SCAN+rVV10 predicts that Pd2K4TeSe3 (space group #8) has a calculated E_gap of 1.15 eV.

HSE06 hybrid DFT predicts that a SnGe2(001) slab (space group #74) (12.0 Å layer with hydrogen surface passivation) has a calculated E_gap of 0.68 eV.

GGA-PBEsol predicts that a thin film exposing the (010) face of Hf5ScC6 (thickness ≈ 10 Å, indexed as {110} in the underlying cubic cell, Ta substituted for the outermost Hf) has a calculated E_gap of 0.00 eV.

HSE06 hybrid DFT gives Al3CuZr3Si2 (space group #189) a calculated E_gap of 0.00 eV.

Experimentally, ZnSe (F-43m) has a band gap of 2.6 eV (300 K). HSE06 hybrid DFT predicts that zinc monoselenide (space group #59) has a calculated E_gap of 2.42 eV.

HSE06 hybrid DFT gives In4Au4Ag5Ni3 (space group #215) a calculated E_gap of 0.00 eV.

OFR2 gives In3GaP3As (space group #6) a calculated E_gap of 0.36 eV.

HSE06 hybrid DFT gives CuClI (space group #2) a calculated E_gap of 0.00 eV.

r2SCAN+D3(BJ)-ATM gives Au4Zr (space group #139) a calculated E_gap of 0.00 eV.

HSE06 hybrid DFT predicts that MoW3O6 (space group R3) has a calculated E_gap of 0.00 eV.

HSE06 hybrid DFT gives a MnLa2MgO6(11-20) slab (space group #148) (film thickness 11.0 Å) a calculated E_gap of 3.23 eV.

HSE06 hybrid DFT gives an Al6Ga2Co(001) slab (space group #71) (film thickness 12.4 Å) a calculated E_gap of 0.00 eV.

r2SCAN+D3(BJ)+SOC gives the (110) surface of SrAsH (space group P21/m) (15.8 Å film) a calculated E_gap of 1.03 eV.

HSE06 hybrid DFT predicts that the (110) surface of PdZn5 (space group Amm2) (7.0 Å film) has a calculated E_gap of 0.00 eV.

GGA-PBEsol gives AlGaSrSe4 (space group #125) a calculated E_gap of 1.65 eV.

r2SCAN meta-GGA gives a thin film exposing the (101) face of Ga2Ni2Sr (thickness ≈ 12 Å, indices referred to the ordered cell, Si substituted for the outermost Ga) a calculated E_gap of 0.00 eV.

GGA-PBEsol gives MoW4Nb (space group #12) a calculated E_gap of 0.00 eV.

HSE06 hybrid DFT gives GaHg2CuTe2S2 (space group #5) a calculated E_gap of 0.78 eV.

HISS predicts that a Zn3HgSe4(11-20) slab (space group #156) (film thickness 8.1 Å) has a calculated E_gap of 2.75 eV.

PBEsol+D3(BJ) predicts that a CuBSSe(010) slab (space group #9) (film thickness 14.4 Å) has a calculated E_gap of 1.32 eV.

Measurements on bulk Nb5Ga3 (tetragonal, I4/mcm) find a band gap of 0 eV (a metal, no gap). HSE06 hybrid DFT predicts that the (101) surface of Nb5Ga3 (space group I4/mcm) (4.5 Å film) has a calculated E_gap of 0.00 eV.

BLYP gives Sn3Ni2 (space group #167) a calculated E_gap of 0.00 eV.

HSE06 hybrid DFT predicts that HgCd4S2Se3 (space group #8) has a calculated E_gap of 1.34 eV.

r2SCANh predicts that GaIn2AlN4 (space group #82) has a calculated E_gap of 2.00 eV.